r2SCAN meta-GGA gives a nearest-neighbor N_Si–C_Si pair in elemental silicon (Si) (charge 0, C3v symmetry, atom: the defect's C, with 3 Si as neighbours) an Einstein frequency along the stiffest axis (all other atoms fixed) of 670 cm^-1, a middle principal Einstein frequency of the atom with the rest of the lattice held fixed of 666 cm^-1 and an Einstein wavenumber along the softest principal axis (all other atoms fixed) of 361 cm^-1.